formula & system & theory & remark & segregation energy at the most stable site, relative to the most stable site in bulk Cu (negative = bound) [eV] \\
\hline
Co-decorated Σ9 (114)[1$\bar{1}$0] symmetric tilt grain boundary in fcc Cu & 0.92 solute atoms per nm² & DFT (PBEsol) & the same calculation in r2SCAN missed its lab check; a lower structure may exist; the solute's site lies off the boundary plane & 0.09 \\